Task: estimate the r2SCAN+U result for the (100) surface plane of CaCrO4 (I4_1/amd, No. 141) (on: cation).
Answer: adsorption energy of H2O on a metal or metalloid ion -0.68 eV, adsorption energy of NH3 on a metal or metalloid ion -0.75 eV and adsorption energy of H2O on a metal or metalloid ion less that of NH3 0.07 eV

Q: What does r2SCAN+U give for the (0001) surface plane of Cu2Mo2Ni3O10 (R-3m, No. 166) (on: cation) (remark: with the H2O split)?
A: The adsorption energy of H2O on a metal or metalloid ion is -1.59 eV and the adsorption energy of H2O on a metal or metalloid ion less that of NH3 is 0.37 eV.

Q: What does DFT-r2SCAN give for the (10-10) surface of WO3 (P6cc) (on: cation)?
A: The adsorption energy of H2O on a metal or metalloid ion is -1.07 eV, the adsorption energy of NH3 on a metal or metalloid ion is -1.50 eV and the adsorption energy of H2O on a metal or metalloid ion less that of NH3 is 0.43 eV.

Q: What does r2SCAN+U give for the (0001) surface plane of MnO6PbTe (P312, No. 149) (on: cation)?
A: The adsorption energy of H2O on a metal or metalloid ion is -0.69 eV.